Crystal & Space group & Functional & Result \\
\hline
monoclinic barium diselenide (BaSe2) & C2/c, monoclinic & PBE & mean distance from Se to its nearest neighbour 2.455 Å \\
monoclinic Sb8Se3S9 & Pm, monoclinic & PBE+D3(BJ) & mean distance from Se to its nearest neighbour 2.713 Å; mean distance from S to its nearest neighbour 2.543 Å \\
NbSe2Br2 & C2/m & PBE+D3(BJ) & mean distance from Se to its nearest neighbour 2.301 Å \\
monoclinic KNaH2SeS & Pm, monoclinic & r2SCAN & mean distance from Se to its nearest neighbour 1.468 Å \\